Calculated properties

With r2SCAN meta-GGA, we obtain for the (116) surface plane of tetragonal In7Pt2Sc (I4/mmm, #139) a work function of 4.26 eV.
With r2SCAN meta-GGA, we obtain for the (110) surface of Nb5Sn (Cmmm) a surface energy of 2.14 J/m².